Computed values

When Ca2Pd4SiGeAs2 (space group Amm2) is calculated with PET-MAD-S 1.6 (machine-learned potential), the transverse speed of sound in a polycrystal is 2.160 km/s and the elastic Debye temperature is 273.6 K.

When NaAg2BiBr3Cl3 (space group P1, no. 1) is calculated with DFT-PBEsol, the transverse speed of sound in a polycrystal is 1.058 km/s and the elastic Debye temperature is 117.8 K.

When Zn5S2Te3 (space group Imm2) is calculated with DFT-PBEsol, the transverse speed of sound in a polycrystal is 2.268 km/s and the elastic Debye temperature is 260.9 K.

When Ru4NiPd3P4 (space group P-43m, no. 215) is calculated with BEEF-vdW, the transverse speed of sound in a polycrystal is 2.951 km/s and the elastic Debye temperature is 405.4 K.